Computed values

ordered Ba1.5Sr0.5AuO2I (Cm, no. 8) | SevenNet-l3i5 (machine-learned potential) | volume: 28.5 Å³ per atom
TiSi3O8 (P-4) | HSE | theoretical smallest direct gap: 6.374 eV
A15 V3Pt, +2.4% (001) biaxial strain, out-of-plane dimension fixed | HSE | density of states within about 0.2 eV of the Fermi level: 0.928 states/eV per atom | energy relative to the unstrained cell: 27.33 meV/atom | mean in-plane stress, positive in tension: 12.79 GPa
MgBeZn2Te4 (R3m, no. 160) | HSE | formation energy: -0.65 eV per atom
NiAu3 (C2/m) | GGA-PBEsol | density of states within about 0.4 eV of the Fermi level: 0.860 states/eV per atom | highest zone-centre vibration of the computed cell: 244.5 cm⁻¹
Al2BP2As (I-4m2, no. 119), uniaxially strained by -1% along [100] | GGA-PBEsol | lowest optical phonon at the zone centre (negative if imaginary): 90.47 cm⁻¹ | mean lattice thermal conductivity at 300 K: 25.79 W/(m K) | lattice thermal conductivity across the c axis at 300 K: 30.72 W/(m K) | mean lattice thermal conductivity at 300 K with a single isotope of each element: 25.94 W/(m K)
ordered RuAl0.5Ga0.5 (P4/mmm, no. 123) | PET-OMAD-S (machine-learned potential) | bulk modulus: 207 GPa
Ga3P2As (P3m1, no. 156), -1.5% (0001) biaxial strain | GGA-PBEsol | volume: 20.4 Å³ per atom